{"compound": "monoclinic Zr-Co-Ni compound Zr₂CoNi", "space_group": "#11", "system": "at a pressure of 12 GPa", "method": "r²SCAN", "lowest zone-center optical phonon frequency (negative if imaginary) [cm-1]": 101.4}
{"compound": "orthorhombic magnesium silicon nitride", "system": "(100) plane strained biaxially by +2.25%", "method": "GGA-PBEsol", "lowest zone-center optical phonon frequency (negative if imaginary) [cm-1]": 206.3, "mean clamped-ion dielectric constant": 4.490, "isotropically averaged refractive index n(λ → ∞)": 2.119}